r2SCAN meta-GGA gives a C substitutional next to the F interstitial (C_{Si}–F_{i}) in diamond cubic silicon in Fd-3m, #227 (charge +1, C1 but nearly Cs symmetry, local vibrational mode: the 3rd highest of 4, mainly a stretch of Si-F) a vibrational frequency in the harmonic approximation of 574 cm⁻¹, a harmonic vibrational frequency (64-site supercell, single k-point) of 581 cm⁻¹, a harmonic wavenumber ν̃ with the defect's carbon-12 atom replaced by carbon-13 of 572 cm⁻¹ and a harmonic LVM frequency ω with one ³⁰Si instead of ²⁸Si at a distance of 1.73 Å from the defect F atom of 570 cm⁻¹. r2SCAN meta-GGA predicts that a C-for-Si substitution next to a C-for-Si substitution (C_{Si}–C_{Si}) in α-quartz silica (charge +1, C1 symmetry, local vibrational mode: the 3rd highest of 5) (remark: its lab check passed, but had no case like this) has a vibrational frequency in the harmonic approximation of 1498 cm⁻¹ and a harmonic vibrational frequency with carbon-13 substituted for both of the defect's carbon-12 atoms of 1460 cm⁻¹. r2SCAN+rVV10 gives the band of the antisymmetric N-H stretch of weakly hydrogen-bonded NH2 bonded to Si (2 modes per cell) at the reacting site before the step N-H* + SiMe3Cl → N-SiMe3* + HCl on (0001) surface of β-Si3N4 bearing 6.0 NH2 and 6.0 NH per square nanometer (computational cell 1.5 nm² in area) (remark: such values missed their lab check in r2SCAN+rVV10) an intensity-weighted centroid of the harmonic frequencies of 3600 cm⁻¹ and a harmonic band position after H → D exchange of 2654 cm⁻¹. r2SCAN meta-GGA predicts that interstitial H in HfO2 in Pca21 (charge +1, C1 symmetry, local vibrational mode: the 3rd highest of 3, a bend or wag of H across its bond to O) (remark: may lie within the host's longitudinal optical band) has a vibrational frequency in the harmonic approximation of 821 cm⁻¹ and a ¹⁸O-labelled mode wavenumber in the harmonic approximation (label replacing one ¹⁶O at 0.97 Å from the H of the defect) of 819 cm⁻¹.